DFT results

compound & space group & case & functional & remark & result \\
\hline
bixbyite-phase In$_{2}$O$_{3}$(111) after hydroxylation, with 3.4 OH/nm² in bridging positions & - & Zn atom (in HOZn; bonded to O, and to 2 O of the surface) of the adsorbed product of the step O-ZnEt* + H2O → O-Zn(OH)* + C2H6 (earlier: ZnEt2 binds at O-H and loses Et as C2H6), surface coverage 0.56 nm⁻² & r2SCAN+rVV10 & the product may have lower forms & length of the Zn–O bond 1.82 angstrom; adsorbate–substrate bond distance d(Zn–O) 1.91 angstrom; z − z(top heavy atom of the adsorbate-free surface) 1.3 angstrom \\
transition state in the aqueous cleavage of the Ge-H bond of Ge(SiH3)3-H (a cluster model of SiGe) by F⁻ with NH4⁺ & - & 3 further explicit waters, etchant at 1 mol/L, its parts already together, direct path with no adduct; at this point: Ge-F forms, Ge-H breaks and H transfer & B3LYP-D4/C-PCM & - & distance between the central Ge and the leaving H 2.007 angstrom; magnitude of the imaginary frequency ν‡ 460 cm^-1; bond-forming Ge–F distance 2.004 angstrom; angle of the bond being formed to the leaving-group bond 177 degrees \\
tungsten carbide (WC) & P$\bar{6}$m2 & WC-type, equal tensile stress in all directions & DFT (PBEsol) & not checked against measurements; in r2SCAN an instability sets in before the peak & theoretical isotropic tensile strength σ$_{th}$ (first peak in true stress) 67.2 GPa; nominal mean linear strain at the stress peak 16 % \\
one Co atom on free-standing monolayer 1H-MoSe2 with two neighbouring empty Se columns & - & at the transition state for passing through & r2SCAN+rVV10 & the path didn't fully converge & ΔE$_{def}$(sheet) 0.82 eV \\